MS2 predicts that VNbO4 (P-4m2) has a net magnetization of 0.33 Bohr magnetons per atom.